DFT results

| compound | symmetry | functional | maximum phonon energy [meV] |
|---|---|---|---|
| PtSiSr | #198 | PBEsol+SOC | 50 |
| IrLaSi | #198 | r2SCAN meta-GGA | 51 |
| Hf3Se2 | #139 | PBEsol+SOC | 27 |
| AgSe2 | Pnnm | r2SCAN meta-GGA | 36 |
| ClGa4La3 | #140 | r2SCAN meta-GGA | 33 |
| P2Sc3Te | #194 | r2SCAN meta-GGA | 44 |
| YbNiAl | P-62m | PBEsol+SOC | 39 |
| ThCr2Si2-type As2BaRh2 | - | r2SCAN meta-GGA | 32 |
| D019 MoRh3 | P63/mmc | r2SCAN meta-GGA | 32 |
| BaSn3 | #194 | PBEsol+SOC | 17 |
| B4RhY | #55 | DFT (PBEsol) | 110 |
| B2TaTi | #38 | r2SCAN meta-GGA | 90 |